According to PBEsol, a substitutional silver impurity at the titanium site in B1 titanium(IV) carbide (remark: not checked against measurements) has a formation energy relative to the unstrained crystal at -1.5% hydrostatic volume strain of 79 meV, a formation energy relative to the unstrained crystal at +1.5% hydrostatic volume strain of -78 meV, a formation energy shift under -2% in-plane biaxial strain on (001) of 169 meV, a formation energy shift under +2% in-plane biaxial strain on (001) of -166 meV, a ΔE_f at -1% strain under uniaxial stress along [100] of 34 meV and a ΔE_f at +1% strain under uniaxial stress along [100] of -33 meV.

According to PBEsol ΔSCF on r²SCAN+rVV10 geometries, a C atom (in C8H24N4Ta; bonded to 3 H and N; one of 8 alike) of reacted Ta(NMe2)5 (split into C6H18N3Ta (on Si) and 2 × C2H6N (on Si)) on clean Si(100)-p(2×2) with buckled dimers (adsorbate coverage of 0.85 per nm²) (remark: its lab check passed, but had no case like this; other products may be lower) has a C 1s core-electron binding energy (CEBE) from the adsorbate-free substrate's vacuum level on a scale anchored to one measured line of 291.23 eV.

At the LAK on r²SCAN geometries level, an In atom (neighbours O at 2.01, 2.11, 2.17, 2.19 and 2.20 Å; nearest metal In at 3.13 Å; 2.55 Å from the defect) at interstitial H (charge +1; as a hydroxyl; nearest metals In at 2.5 Å, Zn at 2.6 Å, In at 2.6 Å, Zn at 2.7 Å and Ga at 2.9 Å) in low-density a-InGaZnO4 (ρ = 5.53 g/cm³) (remark: such values missed their lab check, which had only other elements; a learned potential made the glass; includes a lasting rearrangement of the glass; the sign means little, as η is near 1) shows a ¹¹⁵In NMR quadrupolar coupling parameter C_Q of -326 MHz and an electric field gradient asymmetry parameter of 0.90.

At the r²SCAN level, a substitutional niobium impurity at the silicon site in 4H-carborundum [P6_3mc] (k configuration on the Si sublattice, M(q = +1) = 0 μ_B, M(q = 0) = 1 μ_B) (remark: this method missed its lab check) shows a (1+/0) defect level above the top of the valence band of 1.78 eV and a (1+/0) defect level below the bottom of the conduction band of 0.82 eV.

According to LAK on r²SCAN geometries, an In atom (neighbours O at 2.11, 2.15, 2.16, 2.24, 2.34 and 2.53 Å; nearest metal Ga at 3.14 Å; 2.52 Å from the defect) at interstitial H (charge 0; as H on metal; nearest metals Zn at 1.7 Å, In at 2.5 Å, Ga at 2.6 Å, In at 2.7 Å and In at 2.7 Å) in amorphous oxide with a metal composition of In:Ga:Zn = 2:1:1 (remark: a learned potential made the glass; the isotropic part lacks core polarization; this form is never the stable one in HSE06) has an isotropic hyperfine interaction with the indium-115 nucleus of -90.0 MHz, a smallest-magnitude eigenvalue of the In-115 hyperfine matrix of -86.0 MHz, a principal hyperfine parameter A_ii of ¹¹⁵In (second largest in magnitude) of -91.0 MHz and a principal hyperfine parameter A_ii of ¹¹⁵In (largest in magnitude) of -92.0 MHz.

According to ωB97M-V/SMD//B3LYP-D4 with 12 explicit outer waters, [Cu(HO2)(H2O)4]⁺(aq) + HO2⁻(aq) ⇌ [Cu(HO2)2(H2O)3](aq) + H2O (ligand, in any protonation state: peroxide) (remark: this method missed its lab check; the method's mean absolute error on like measurements is 1.8 log units) has a log10 K_assoc at T = 25 °C of 4.5 and a Δ_rG⦵(25 °C) of -25.7 kJ/mol.

According to r²SCAN+rVV10, (dimethylamino)trimethylsilane adsorbed on SiOCH model surface of methylated a-SiO2 (2.8 Si-CH3/nm², 1.4 OH/nm²) (1.45 nm² periodic slab model) (remark: one patch of a glass that a learned potential made; the slab may have a lower form) has a change in the cell's dipole moment on adsorption (positive if its positive end points outward) of 0.42 e Å, a zero-point vibrational energy correction to E_ads of 0.05 eV and an adsorption entropy ΔS_ads at 250 °C and 1 bar, harmonic approximation of -193 J/(mol K).

At the r²SCAN+rVV10//rev-vdW-DF2 level, CCHCH2CHCCH2CH2CHO* → CCHCH2CCCH2CH2CHO* + H* on Ru(0001) (remark: the same calculation in rev-vdW-DF2 missed its lab check) shows an activation energy from the adsorbed reactant of 0.11 eV.

At the transition-state theory on r²SCAN+rVV10 level, CF3COOH adsorbed on clean TiN(100) surface (in-plane cell area 1.16 nm², pressure of the gas 10 Pa) (remark: not checked against measurements) shows a log₁₀ of the equilibrium fractional surface coverage of the undissociated molecule at 250 °C, reactions excluded of 0.0.

According to r²SCAN, the Σ59 (553)[1-10] symmetric tilt grain boundary in bcc Mo (remark: not checked against measurements) has an interfacial work of separation of 4.41 J/m^2.

At the PBEsol level, HfMo2 [Fd-3m] (remark: not checked against measurements) shows a squared intraband plasma frequency in energy units, ħ²ω_p² of 26.7 eV².

According to HSE06-D3(BJ)//r²SCAN+rVV10, the reaction SiH3Cl(g) → SiH2Cl* + H* (dissociative adsorption) at neighbouring atoms of two dimers in one row (bare Ge and bare Ge) on clean Si(001)-2×1 (2.36 nm² cell) (remark: r2SCAN+rVV10 missed its lab check on barriers; a state with two lone dangling bonds may have a lower, spin-polarized form) has an energy barrier measured from the adsorbed state of 0.57 eV, an E_TS relative to separated reactants of 0.03 eV, a reverse activation energy of 1.63 eV and an energetic span of the reaction path (largest rise from any state to a later one) of 0.57 eV.

According to rev-vdW-DF2, an ordered monolayer of the thiol C6H6S (R-SH → RS* + H*, R = phenyl, H* on a surface anion) on clean monoclinic HfO2(-111) (grafting density 2.29 molecules/nm², 1 per simulation cell) (remark: not checked against measurements) has a SAM formation energy per molecule vs the unfunctionalized surface and gas-phase precursor (negative if exothermic) of -2.01 eV and a ΔE_rxn per unit area (vs uncoated surface + gas, negative if exothermic) of -4.6 eV/nm².

According to DD-RSH-CAM, interstitial Ru in ferroelectric LiNbO3 [R3c] (remark: a lower state may be missing; less sure for a partly filled d or f shell; the guest may have taken a host atom's site; this method missed its lab check) has a (2+/1+) defect level above the top of the valence band of 5.00 eV, a (2+/1+) defect level below the bottom of the conduction band of 1.30 eV, a (1+/0) defect level above the top of the valence band of 5.68 eV and a (1+/0) defect level below the bottom of the conduction band of 0.61 eV.

At the ωB97X-D3(BJ) level, the gas-phase reaction SiCl3(CH2CH2CH3) + Si(NH2)4 → SiCl2(NH2)(CH2CH2CH3) + SiCl(NH2)3 (second reactant: a molecular model of an amino group; surface modeled: silicon nitride) shows an entropy change of the reaction at 298 K and 1 bar of 30.3 J/(mol K) and a ΣZPE(products) − ΣZPE(reactants) of -2.5 kJ/mol.

At the harmonic transition-state theory on rev-vdW-DF2 level, CF2C(O)CHC(CF2)O* → CF2C(O)CHC(CF)O* + F* on Cu(111) (remark: this method missed its lab check on barriers) shows a log10(k_f/s⁻¹) at 200 °C of 3.4, a log10(k_f/s⁻¹) at 300 °C of 5.2, a log10(k_f/s⁻¹) at 400 °C of 6.4 and a log10 of the reverse rate coefficient in s⁻¹ per surface site at 300 °C, for unit coverages of the reacting species of 7.0.

At the LC-ωPBE-D3(BJ)/SMD//B3LYP-D4 level, OH⁻-mediated Sn–O bond scission in the SnO2 model cluster Sn(OH)3-OSn(OH)3 in water (1 further explicit water, etchant at 1 mol/L, hydrolysis) (remark: this method missed its lab check; includes the metal's uptake of water; the metal may hold too few waters; with so few waters the separated reactants lie too high, so the etchant seems too reactive; forms with a further bridge, which can be much lower, were left out) shows a relative Gibbs energy of the pre-reactive complex (25 °C, separated reactants as zero) of -130.7 kJ/mol, a Gibbs energy of the activated complex for tin–oxygen bond rupture minus that of the isolated reactants at 25 °C of -85.0 kJ/mol and a relative free energy of the product complex (PC) at 25 °C, with the sum of the isolated reactants set to zero of -89.4 kJ/mol.

According to r²SCAN ΔSCF on r²SCAN+rVV10 geometries, an F atom (bonded to Ti, and to Al of the surface) of intact adsorbed TiF4 on OH-terminated amorphous Al2O3 (7.2 OH nm⁻²) (adsorbate coverage of 0.90 per nm²) (remark: not checked against measurements; one small patch, and a learned potential made the glass; the surface is metastable, as it has a lower form; partly dissociated, with a bond stretched by over 18%; a bond of the surface opens) has a F 1s core-level shift (CLS) from the line of F bound to Ti in gas-phase TiF4 of -2.78 eV, an initial-state contribution to the fluorine 1s chemical shift from fluorine bonded to titanium in TiF4 vapour of -2.16 eV and a F 1s core-level shift minus its initial-state part, relative to F bonded to Ti in gas-phase TiF4 of -0.62 eV.

At the HSE06 level, a substitutional palladium impurity at the aluminum site in aluminium nitride (remark: less sure for a partly filled d or f shell; the host's gap may be too narrow) shows a (2−/3−) defect level above the top of the valence band of 4.37 eV and a (2−/3−) defect level below the bottom of the conduction band of 1.23 eV.

According to r²SCAN, Ga-doped Si3Ge (P-4m2, 2.08% of Ge sites substituted, 2.5×10²⁰ cm⁻³) (ordered alloy supercell, periodic charge-neutral doping, pristine r2SCAN lattice constants, SOC not included) (remark: the same calculation in HSE06 missed its lab check) has a calculated shift in bandgap energy from the undoped to the doped crystal (host-like band edges) of -0.033 eV.